Simulation summary

We ran r2SCAN+D3(BJ) on Sn$_2$ZnO$_3$ (Cmm2, #35) and found that its average electron effective mass is 0.49 m0.